We ran PBEsol on ordered Hg0.25Mg0.75Te in Pmm2, no. 25 and found that its bulk modulus B is 38 GPa. We ran PET-OMAD-S (machine-learned potential) on LaY3Au4Ge4 in C2/m, no. 12 and found that its bulk modulus B is 91 GPa. We ran PBEsol on RhAsTe in Pca21, no. 29 and found that its bulk modulus B is 135 GPa. When Cd2SnSe4 in I-4, no. 82 is calculated with PET-OMAD-S (machine-learned potential), the bulk modulus B is 30 GPa. When Mg2GeSi2O8 in C2/m, no. 12 is calculated with rigid-ion Morse (force field), the bulk modulus B is 137 GPa. When LuH2Br in R-3m is calculated with BEEF-vdW, the bulk modulus B is 26 GPa. We ran PET-OMat-S (machine-learned potential) on Ta3VW2 in P4/mmm and found that its bulk modulus B is 213 GPa. We ran SevenNet-l3i5 (machine-learned potential) on Mn2FeB2 in P4/mbm, no. 127 and found that its bulk modulus B is 236 GPa.